Simulation summary

With transition-state theory on optB88-vdW//r2SCAN+rVV10, we obtain for the reaction Mo(CO)6 → Mo(CO)5* + CO at a full inhibitor layer of butanoic acid (bound by nPrCOOH + NH2* → C4H7O2* + NH3; 4.3 per nm²), less one molecule per cell, on amorphous Si3N4 film surface with NH2 and NH site densities of 4.3 and 4.3 nm⁻², respectively (lateral cell area 1.16 nm², under 10 Pa of gas) (remark: not checked against measurements; an unconfirmed saddle; its edge-sharing tetrahedra may be unusually reactive; one patch of a glass that a learned potential made; the separated products may be too high; the slab has a lower form; with estimated vibrations) a log10 of the net rate per site in s⁻¹, ignoring competing reactions (150 °C) of -11.9, a log10 of the net rate per site in s⁻¹, ignoring competing reactions (250 °C) of -9.7 and a log10 of the net rate per site in s⁻¹, ignoring competing reactions (350 °C) of -8.2.

With transition-state theory on HSE06-D3(BJ)//r2SCAN+rVV10, we obtain for the reaction BuSH → SBu* + H* (by S-H scission, opening one of the surface's Si-O bonds; BuSH = butanethiol) on methylated a-SiO2 slab modeling SiOCH, bearing 2.8 Si-CH3 groups and 1.4 OH groups per nm² (lateral cell area 1.45 nm², under 10 Pa of gas) (remark: r2SCAN+rVV10 missed its lab check on sticking probabilities; one patch of a glass that a learned potential made; the product can fall back, so it assumes a further step that takes 1 s; the slab may have a lower form) a log10 of the net rate per site in s⁻¹, ignoring competing reactions (150 °C) of -9.3, a log10 of the net rate per site in s⁻¹, ignoring competing reactions (250 °C) of -10.2, a log10 of the net rate per site in s⁻¹, ignoring competing reactions (350 °C) of -10.8 and a log10 of the net rate per site in s⁻¹, ignoring competing reactions (450 °C) of -11.2.

With transition-state theory on optB88-vdW//r2SCAN+rVV10, we obtain for the reaction Hf(NMe2)4 → C8H23HfN4* + H* (by C-H scission, on the surface's metal atoms; Hf(NMe2)4 = tetrakis(dimethylamido)hafnium) at a full inhibitor layer of butylphosphonic acid (bound by BuPO3H2 → PC4H10O3* + ½ H2; 5.6 per nm²) on bare TiN(100) (1.78 nm² cell, gas at 10 Pa) (remark: not checked against measurements; a surface atom is drawn up, over an unknown barrier; from a constrained structure, not a true saddle; its electronic state is in doubt; the final products' energy is unknown; with estimated vibrations) a log10 of the net rate per site in s⁻¹, ignoring competing reactions (150 °C) of -112.9, a log10 of the net rate per site in s⁻¹, ignoring competing reactions (250 °C) of -92.8 and a log10 of the net rate per site in s⁻¹, ignoring competing reactions (350 °C) of -79.1.

With transition-state theory on optB88-vdW//r2SCAN+rVV10, we obtain for the reaction RuCp2 → C10H9Ru* + H* (by C-H scission; RuCp2 = bis(cyclopentadienyl)ruthenium) at a full inhibitor layer of butanal (bound by butanal → C4H7O* + ½ H2; 3.8 per nm²) on bare Ru(0001) (1.57 nm² cell, gas at 10 Pa) (remark: not checked against measurements; assumes that the H is carried off; the inhibitors move aside, over an unknown barrier; with estimated vibrations) a log10 of the net rate per site in s⁻¹, ignoring competing reactions (150 °C) of -11.1, a log10 of the net rate per site in s⁻¹, ignoring competing reactions (250 °C) of -9.1 and a log10 of the net rate per site in s⁻¹, ignoring competing reactions (350 °C) of -7.6.

With transition-state theory on optB88-vdW//r2SCAN+rVV10, we obtain for the reaction O-[C4H12NSi]* + HfCp(OMe)3 → O-Hf(C5H5)(OMe)2* + [C4H12NSi]OMe (HfCp(OMe)3 = (cyclopentadienyl)trimethoxohafnium) at a full inhibitor layer of bis(dimethylamino)dimethylsilane (bound by SiMe2(NMe2)2 + H* → SiC4H12N* + C2H7N; 1.7 per nm²), less one molecule per cell, on amorphous HfO2 with 6.7 OH per nm² (1.19 nm² cell, gas at 10 Pa) (remark: not checked against measurements; one patch of a glass that a learned potential made; with estimated vibrations) a log10 of the net rate per site in s⁻¹, ignoring competing reactions (150 °C) of -9.1, a log10 of the net rate per site in s⁻¹, ignoring competing reactions (250 °C) of -6.2 and a log10 of the net rate per site in s⁻¹, ignoring competing reactions (350 °C) of -6.4.

Calculations on the reaction [C5H7O2]* + Ru(tmm)(CO)3 → [C5H7O2]Ru(tmm)(CO)2* + CO (Ru(tmm)(CO)3 = tricarbonyl(trimethylenemethane)ruthenium) at a full inhibitor layer of acetylacetone (enol) (bound by Hacac + OH* → C5H7O2* + H2O; 3.0 per nm²) on monoclinic ZrO2(-111), hydroxylated (4.5 bridging OH per nm²) (lateral cell area 1.33 nm², under 10 Pa of gas) with transition-state theory on optB88-vdW//r2SCAN+rVV10 (remark: not checked against measurements; from a constrained structure, not a true saddle; the final products' energy is unknown; with estimated vibrations) yield a log10 of the net rate per site in s⁻¹, ignoring competing reactions (150 °C) of -53.1, a log10 of the net rate per site in s⁻¹, ignoring competing reactions (250 °C) of -43.1 and a log10 of the net rate per site in s⁻¹, ignoring competing reactions (350 °C) of -36.2.

Calculations on the reaction [C2H5O]* + HfI4 → I* + [C2H5O]HfI3 at a full inhibitor layer of ethanol (bound by EtOH → C2H5O* + ½ H2; 6.7 per nm²) on pristine W(110) (lateral cell area 1.48 nm², under 10 Pa of gas) with transition-state theory on optB88-vdW//r2SCAN+rVV10 (remark: not checked against measurements; a lower path may exist; from a constrained structure, not a true saddle; the separated products may be too high; with estimated vibrations) yield a log10 of the net rate per site in s⁻¹, ignoring competing reactions (150 °C) of -4.6, a log10 of the net rate per site in s⁻¹, ignoring competing reactions (250 °C) of -4.1 and a log10 of the net rate per site in s⁻¹, ignoring competing reactions (350 °C) of -3.7.

Calculations on the reaction [C4H9O3P]H* + Hf(OtBu)4 → [C4H9O3P]Hf(OtBu)3* + tBuOH (Hf(OtBu)4 = tetrakis(tert-butoxo)hafnium) at a full inhibitor layer of butylphosphonic acid (bound by BuPO3H2 → PC4H10O3* + ½ H2; 5.4 per nm²), less one molecule per cell, on pristine Cu(111) (lateral cell area 1.48 nm², under 10 Pa of gas) with transition-state theory on rev-vdW-DF2//r2SCAN+rVV10 (remark: not checked against measurements; a chelated product may be lower; a higher saddle may lie on the way; a product has no bond to the surface, and might desorb; an unconfirmed saddle; the reference layer relaxed to a lower form; the separated products may be too high; with estimated vibrations) yield a log10 of the net rate per site in s⁻¹, ignoring competing reactions (150 °C) of -34.3, a log10 of the net rate per site in s⁻¹, ignoring competing reactions (250 °C) of -28.6 and a log10 of the net rate per site in s⁻¹, ignoring competing reactions (350 °C) of -24.7.